Calculated properties

Within r2SCAN, ZrO(SO4) (space group Pnma) is found to have a nearest neighbours (S–O) of 1.46 Å and a nearest neighbours (Zr–O) of 1.93 Å.

Within r2SCAN, defect chalcopyrite HgAl2Se4 is found to have a nearest neighbours (Al–Se) of 2.40 Å and a nearest neighbours (Hg–Se) of 2.68 Å.

Ba3Sc2TeO9 (space group P63mc) was studied in r2SCAN, where its nearest neighbours (Te–O) equals 1.92 Å, its nearest neighbours (Sc–O) equals 1.97 Å and its nearest neighbours (Ba–O) equals 2.85 Å.

Within r2SCAN, Mg6PdO8 (magnesium palladium oxide) (space group Fm-3m) is found to have a nearest neighbours (Pd–O) of 2.00 Å and a nearest neighbours (Mg–O) of 2.11 Å.

NaBaP (space group P-62m) was studied in r2SCAN+rVV10, where its nearest neighbours (Na–P) equals 3.02 Å and its nearest neighbours (Ba–P) equals 3.27 Å.

Within r2SCAN, Sr2PtScO6 (strontium platinum scandium oxide) (space group C2/m) is found to have a nearest neighbours (Pt–O) of 1.97 Å, a nearest neighbours (Sc–O) of 2.06 Å and a nearest neighbours (Sr–O) of 2.55 Å.

AuAlS2 (gold aluminum sulfide) (space group R-3m) was studied in r2SCAN, where its nearest neighbours (Au–S) equals 2.30 Å and its nearest neighbours (Al–S) equals 2.41 Å.

Within r2SCAN, La3Cr2N6 (space group I4/mmm) is found to have a nearest neighbours (Cr–N) of 1.84 Å and a nearest neighbours (La–N) of 2.53 Å.

Within r2SCAN+U, ZnNiF4 (zinc nickel fluoride) (space group Cmmm) is found to have a nearest neighbours (Ni–F) of 2.00 Å and a nearest neighbours (Zn–F) of 2.02 Å.

Li4TeO5 (space group P-1) was studied in r2SCAN, where its nearest neighbours (Te–O) equals 1.88 Å and its nearest neighbours (Li–O) equals 2.02 Å.

Within r2SCAN, CaZnO2 (calcium zinc oxide) (space group Pnma) is found to have a nearest neighbours (Zn–O) of 1.95 Å and a nearest neighbours (Ca–O) of 2.39 Å.

ordered GeTe0.75S0.25 (space group P2/c) was studied in r2SCAN+rVV10, where its nearest neighbours (Ge–S) equals 2.41 Å and its nearest neighbours (Ge–Te) equals 2.74 Å.

C6H6Li2O6 (space group C2/m) was studied in r2SCAN+rVV10, where its nearest neighbours (H–O) equals 0.98 Å, its nearest neighbours (H–C) equals 1.09 Å, its nearest neighbours (C–O) equals 1.25 Å and its nearest neighbours (Li–O) equals 1.91 Å.

Within r2SCAN+U, K2NiF6 (space group Fm-3m) is found to have a nearest neighbours (Ni–F) of 1.78 Å and a nearest neighbours (K–F) of 2.85 Å.

Na2CuF4 (space group P21/c) was studied in r2SCAN, where its nearest neighbours (Cu–F) equals 1.90 Å and its nearest neighbours (Na–F) equals 2.27 Å.

Ba2La4CuPtO10 (space group Cmmm) was studied in r2SCAN, where its nearest neighbours (Cu–O) equals 1.95 Å, its nearest neighbours (Pt–O) equals 2.01 Å, its nearest neighbours (La–O) equals 2.33 Å and its nearest neighbours (Ba–O) equals 2.95 Å.

ErAl3(BO3)4 (erbium aluminum borate) (space group R32) was studied in r2SCAN, where its nearest neighbours (B–O) equals 1.37 Å, its nearest neighbours (Al–O) equals 1.86 Å and its nearest neighbours (Er–O) equals 2.30 Å.

Within r2SCAN+rVV10, CsPbPS4 (space group Pnma) is found to have a nearest neighbours (P–S) of 2.03 Å, a nearest neighbours (Pb–S) of 2.90 Å and a nearest neighbours (Cs–S) of 3.45 Å.

LuPtP (space group P-6m2) was studied in r2SCAN, where its nearest neighbours (Pt–P) equals 2.35 Å and its nearest neighbours (Lu–Pt) equals 3.02 Å.

Within r2SCAN, PrP5 (praseodymium pentaphosphide) (space group P21/m) is found to have a nearest neighbours (P–P) of 2.16 Å and a nearest neighbours (Pr–P) of 3.05 Å.

BiGaS3 (bismuth gallium sulfide) (space group Ama2) was studied in r2SCAN+rVV10, where its nearest neighbours (Ga–S) equals 2.23 Å and its nearest neighbours (Bi–S) equals 2.69 Å.

KZn4(BO3)3 (space group P2/c) was studied in r2SCAN, where its nearest neighbours (B–O) equals 1.34 Å, its nearest neighbours (Zn–O) equals 1.90 Å and its nearest neighbours (K–O) equals 2.84 Å.

Eu2VO4 (space group I4/mmm) was studied in r2SCAN, where its nearest neighbours (V–O) equals 1.90 Å and its nearest neighbours (Eu–O) equals 2.37 Å.

Within r2SCAN, YAgSe2 (yttrium silver selenide) (space group P212121) is found to have a nearest neighbours (Ag–Se) of 2.71 Å and a nearest neighbours (Y–Se) of 2.86 Å.